Computed values

Compound  System  Theory  Remark  Result
β-Si₃N₄(0001) terminated with 6.0 NH₂ and 6.0 NH groups per nm²  reaction Ta-N-H* + AlMe3 → Ta-N-AlMe2* + CH4 (next cycle's ligand exchange; following N-H* + TaCl5 → N-TaCl4* + HCl and then N-TaCl4* + NH3 → N-TaCl3(NH2)* + HCl and then N-TaCl3(NH2)* + NH3 → N-TaCl2(NH2)2* + HCl and then N-TaCl2(NH2)2* + NH3 → N-TaCl(NH2)3* + HCl and then N-TaCl(NH2)3* + NH3 → N-Ta(NH2)4* + HCl; the grafted Ta is bonded to one NH of the surface), 1.50 nm² cell  transition-state theory on rev-vdW-DF2//r²SCAN+rVV10  r2SCAN+rVV10 missed its lab check on barriers; this method's largest rise lies between other states  log₁₀(k / s⁻¹), barrier crossed from an intermediate, 100 °C 0.1; log₁₀(k / s⁻¹), barrier crossed from an intermediate, 200 °C 2.9; log₁₀(k / s⁻¹), barrier crossed from an intermediate, 300 °C 4.7; log₁₀(k / s⁻¹), barrier crossed from an intermediate, 400 °C 6.0
amorphous SiO2 with 4.1 OH per nm²  reaction (O)2SiHCl* + H2O → (O)2SiH(OH)* + HCl (co-reactant's ligand exchange; following O-H* + SiHCl3 → O-SiHCl2* + HCl and then O-H* + O-SiHCl2* → (O)2SiHCl* + HCl; the grafted Si is bonded to two O of the surface), 1.45 nm² cell  transition-state theory on HSE06-D3(BJ)//r²SCAN+rVV10 with a CCSD(T) cluster correction  r2SCAN+rVV10 missed its lab check on barriers; one patch of a glass that a learned potential made; the saddle may be that of another motion  decadic logarithm of the unimolecular rate constant (s⁻¹) for reaction of the adsorbed complex at 300 °C 2.3; decadic logarithm of the unimolecular rate constant (s⁻¹) for reaction of the adsorbed complex at 400 °C 3.4
hydroxylated α-Al2O3(0001), with 15.3 bridging OH per nm²  reaction O-H* + Si(OEt)4 → O-Si(OEt)3* + EtOH (first ligand exchange), 1.37 nm² cell  transition-state theory on rev-vdW-DF2//r²SCAN+rVV10  r2SCAN+rVV10 missed its lab check on barriers; a lower path may exist  log k (base 10, s⁻¹) referenced to the adsorbed state, T = 100 °C 1.4; log k (base 10, s⁻¹) referenced to the adsorbed state, T = 200 °C 3.8; log k (base 10, s⁻¹) referenced to the adsorbed state, T = 300 °C 5.4; log k (base 10, s⁻¹) referenced to the adsorbed state, T = 400 °C 6.5